Computed values

RPBE on rescaled r²SCAN geometries run on TiN (Fm-3m), interstitial He, under 1 bar of He, if no compound forms (remark: not checked against measurements) finished: log10 of the equilibrium concentration of dissolved He in atoms per host atom at 100 °C = -76.5, log10 of the equilibrium concentration of dissolved He in atoms per host atom at 400 °C = -45.4, log10 of the equilibrium concentration of dissolved He in atoms per host atom at 800 °C = -31.0
r²SCAN+rVV10 run on α-quartz SiO2(0001) (9.7 geminal silanols per nm²) with adsorbed OH, undissociated, 0.70 molecules/nm² finished: surface deformation energy = 0.25 eV, adsorbate preparation energy = 0.02 eV, E_int between the deformed adsorbate and surface = -0.68 eV, E_ads,nl (nonlocal dispersion part of the adsorption energy) = -0.06 eV, change in vibrational zero-point energy (ZPE) due to adsorption = 0.08 eV, highest adsorbate harmonic frequency = 3279 cm^-1
HSE06 ΔSCF on r²SCAN+rVV10 geometries run on hydroxylated wurtzite ZnO(0001) (5.6 bridging OH/nm²), surface Zn atom (bonded to 3 O, and to O of the adsorbate; 1.4 Å below the adsorbate-free surface's top heavy atom) beside the adsorbed product of the step OH* + CF3COOH → O2CCF3* + H2O, adsorption density 0.92 nm⁻² (remark: its lab check passed, but had no case like this; the slab has an unscreened polarization field; the slab's own field lowers the top's lines by roughly 0.2 eV against the substrate's; its calibration, in a metal, may not carry over; the product may have lower forms) finished: Zn 2p3/2 BE (vs. E_vac of the adsorbate-free surface, one-point calibration to experiment) = 1024.28 eV
rev-vdW-DF2 on r²SCAN+rVV10 geometries run on organosilicate glass (SiCOH) with CH3/Si = 2/3 (Si27C18O45H54 model), one Kr atom, most favorable site in one cell, center to nearest glass atom 3.12 Å before insertion, shortest contact after insertion 3.15 Å for Kr–H (remark: not checked against measurements; the glass is a bond-switching model) finished: ΔE_sol (free gas → dissolved state, negative if exothermic) = -0.24 eV